Computed values

| Formula | Symmetry | System | Theory | Remark | Result |
|---|---|---|---|---|---|
| ferroelectric orthorhombic HfO2 | - | Si-for-Hf substitution paired with a Ti-for-Hf substitution, charge +1, spin 1/2, about C1 symmetry, nucleus: Ti with 6 O at 1.84 to 2.24 Å, part of the defect, 5.13 Å from the atom with the most spin | HSE06 | not checked against measurements; a lower, rearranged state exists; the electron may be partly the host's own | e²qQ/h of ⁴⁷Ti 24.5 MHz; asymmetry parameter of the electric-field-gradient (EFG) tensor 0.74 |
| tetragonal SrTiO3 | I4/mcm | Os on Ti's site, charge -1, spin 1/2, about C4h symmetry, nucleus: Ti with 6 O at 1.85 to 2.02 Å, 3.87 Å from the atom with the most spin, mean of 2 alike | PBEsol on HSE06 geometries | not checked against measurements; some of the distortion may be the host's own | e²qQ/h of ⁴⁷Ti -9.90 MHz |
| rutile TiO2 | P42/mnm | Mn on Ti's site, charge +1, spin 2, about C1 symmetry, nucleus: Ti with 6 O at 1.81 to 2.19 Å, 3.82 Å from the atom with the most spin, mean of 2 alike | PBEsol on HSE06 geometries | not checked against measurements; a lower, rearranged state exists; the sign means little, as η is near 1 | e²qQ/h of ⁴⁷Ti 17.2 MHz |
| HfSiO4 | I41/amd | Al on Si's site next to Ti on Hf's site, charge 0, spin 1/2, about Cs symmetry, nucleus: Ti with 8 O at 1.93 to 2.31 Å, part of the defect, 2.12 Å from the atom with the most spin | HSE06 | not checked against measurements | e²qQ/h of ⁴⁷Ti 24.8 MHz; asymmetry parameter of the electric-field-gradient (EFG) tensor 0.28 |